With MS-B86bl, we obtain for monoclinic TaHf₃S₂Te₅Se (Pm, no. 6) (+3% biaxial strain parallel to (010)) a near-Fermi-level density of states (DOS, window half-width ≈ 0.4 eV) of 0.387 states/eV per atom.

With DFT (r2SCAN), we obtain for NaBiPb2O6 (C2/m) an E_form of -1.08 eV/atom.

Calculations on triclinic C₁₀H₁₁NTe (P-1, no. 2) with r2SCAN+D4+SOC yield a theoretical smallest valence-to-conduction band gap at the same k-point of 3.067 eV.

With SCAN, we obtain for ZrVMoN3 (I4mm) (on the lattice of ZrTiMoN3) (remark: doubtful) a spin polarization around the Fermi energy of 5.45 % and a largest local magnetic moment (spin contribution) of 1.988 Bohr magnetons.

With DFT (r2SCAN), we obtain for hexagonal BaGe₅ (P6/mmm, no. 191) a calculated density of 6.042 g/cm^3, an average distance from each atom to its closest neighbor of 2.765 Å, an a-axis lattice constant of 4.802 Å, a length of lattice vector c of 6.889 Å and an average Ge-site bond length (first coordination sphere) of 2.894 Å.

Calculations on pyrite platinum dinitride (-1.5% biaxial strain in (111), no Poisson relaxation) with hybrid DFT (HSE06) yield an average distance from each atom to its closest neighbor of 1.620 Å, a shortest center-to-vertex distance in the N coordination polyhedron of 1.409 Å and a largest N–ligand distance in the first coordination shell of 1.411 Å.

Calculations on cubic ZrSn₃O (Pm-3m, no. 221) with MACE-MPA-0 (machine-learned potential) yield a bulk modulus K of 139 GPa.

With MACE-MPA-0 (machine-learned potential), we obtain for orthorhombic In₂Au₅Cu (Pmm2, no. 25) a GH of 14.67 GPa, a Young's modulus (Voigt–Reuss–Hill average) of 42.03 GPa, a Hill-averaged Poisson ratio of 0.433, a polycrystalline longitudinal sound velocity of 2.920 km/s, a transverse sound velocity vt of the polycrystalline aggregate of 1.006 km/s and a Debye temperature from elastic wave velocities of 129.2 K.

With DFT (PBEsol), we obtain for rhombohedral Ca₂LiNaBr₆ (R3, no. 146) a volume per atom of 28.7 Å³ per atom.

Calculations on orthorhombic Ga₂MgGeN₄ (Amm2, no. 38) with DFT (r2SCAN) yield a total energy with respect to the I-42m-ordered phase of 112.9 meV/atom.

Calculations on rhombohedral MoH₃F₃ (R3m, no. 160) (at a pressure of 12 GPa) with DFT (LDA) yield an electron effective mass m* of 2.44 mₑ.

Calculations on cubic CoTaSi (F-43m, no. 216) with DFT (LDA) (remark: without LO-TO splitting) yield a maximum zone-center phonon frequency (no LO-TO splitting) of 349 cm⁻¹.